DFT results

| formula | space group | case | functional | result |
|---|---|---|---|---|
| GaI | C2/m | - | DFT (LDA) | lowest optical phonon at the zone centre (negative if imaginary) -31.59 cm⁻¹ |
| Al3B3As4Sb2 | P3m1, no. 156 | (0001) biaxial strain, ε = -0.75% | DFT-r2SCAN | lowest optical phonon at the zone centre (negative if imaginary) 43.39 cm⁻¹ |
| ordered Cd0.125Zn0.875S0.625Se0.375 | P3m1, no. 156 | - | DFT-r2SCAN | lowest optical phonon at the zone centre (negative if imaginary) 25.67 cm⁻¹; mean lattice thermal conductivity at 300 K 7.316 W/(m K); lattice thermal conductivity across the c axis at 300 K 8.349 W/(m K); lattice thermal conductivity along the c axis at 300 K 5.248 W/(m K); mean lattice thermal conductivity at 300 K with a single isotope of each element 7.616 W/(m K) |
| Fe-Pt-Cd compound FePt2Cd | P4/mmm, no. 123 | - | DFT-r2SCAN | lowest optical phonon at the zone centre (negative if imaginary) 74.98 cm⁻¹ |
| beta-Mo2HfO8 | - | under biaxial strain of +2% in the (001) plane, other dimensions fixed | DFT-r2SCAN | lowest optical phonon at the zone centre (negative if imaginary) 69.01 cm⁻¹; mean electronic relative permittivity 4.386; long-wavelength refractive index (mean over directions) 2.094 |
| ZrNi2In | Fm-3m | on the lattice of TiNi2In | PET-OMat-S (machine-learned potential) | lowest optical phonon at the zone centre (negative if imaginary) 134.8 cm⁻¹ |
| Mg-La-Ag compound Mg2LaAg | F-43m, no. 216 | - | PET-OMAD-S (machine-learned potential) | lowest optical phonon at the zone centre (negative if imaginary) 80.08 cm⁻¹ |
| Ti-Ta-Ru compound TiTa2Ru3 | P4/mmm, no. 123 | - | PET-OMAD-S (machine-learned potential) | lowest optical phonon at the zone centre (negative if imaginary) 79.25 cm⁻¹ |
| ordered Ga0.5Al0.5P0.5Sb0.5 | Pmm2, no. 25 | - | PET-MAD-S 1.6 (machine-learned potential) | lowest optical phonon at the zone centre (negative if imaginary) 80.44 cm⁻¹; mean lattice thermal conductivity at 300 K 27.31 W/(m K); mean lattice thermal conductivity at 300 K with a single isotope of each element 28.04 W/(m K) |
| MgSr2BaSi2O8 | P-3m1, no. 164 | - | DFT-PBEsol | lowest optical phonon at the zone centre (negative if imaginary) 60.22 cm⁻¹ |
| Y-Cu-Zn compound YCu4Zn2 | I4/mmm, no. 139 | (001) biaxial strain, ε = +2.25% | SevenNet-0 (machine-learned potential) | lowest optical phonon at the zone centre (negative if imaginary) 84.03 cm⁻¹ |
| Ba3SSe2 | Immm, no. 71 | - | DFT-PBEsol | lowest optical phonon at the zone centre (negative if imaginary) 69.30 cm⁻¹; mean electronic relative permittivity 5.341; long-wavelength refractive index (mean over directions) 2.311 |